Computed values

TASK predicts that missing O atom near the interface of amorphous La2O3 with amorphous SiO2 (layer: amorphous La2O3, distance from interface 1: 4.9 Å, bonded atoms: 4 La) (remark: one site in one model; includes a wider rearrangement of the stack; not converged with the cell's size; a lower structure may be missing; the same calculation in HSE06 missed its lab check) has a transition level above valence band of amorphous La2O3 (+2/+1) of 3.50 eV.